* Sn₇Si₅ [P3m1], 1.5 GPa: PET-OMAD-S (machine-learned potential) volume 27.2 Å³ per atom
* CdHgSTe [P3m1], +1.6% biaxial strain parallel to (0001): HSE06 hybrid DFT calculated E_gap 0.00 eV
* Eu₂GaAl₃ [R3̄m], -0.75% biaxial strain parallel to (0001): DFT (PBEsol) calculated E_gap 0.00 eV
* In₄BSc₃N₈ [P3m1]: DFT (PBEsol) ΔEf -0.58 eV per atom